Simulation summary

Crystal  Symmetry  Case  Theory  Remark  Result
ordered Cd0.25Hg0.25Zn0.5S  Fmm2  -  Stillinger-Weber (force field)  -  ΔE vs. I-4 order 5.792 meV atom⁻¹
BiAuTe  C2/c  +2.4% biaxial (001) strain at constant perpendicular cell length  PET-MAD-S 1.6+D3(BJ) (machine-learned potential)  doubtful: it relaxed to a cell whose proportions differ from the given one's by over 8%  strain energy 7.361 meV atom⁻¹; average in-plane stress (tensile positive) 1.623 GPa
Bi2Te3O10  C2/c  (001) biaxial strain, ε = -0.75%  HSE06  -  calculated bandgap energy 3.96 eV
La4CoAg2  C2/m  at 6 GPa  HSE06  -  density of states N(E) averaged over approximately E_F ± 0.2 eV 0.683 states/eV per atom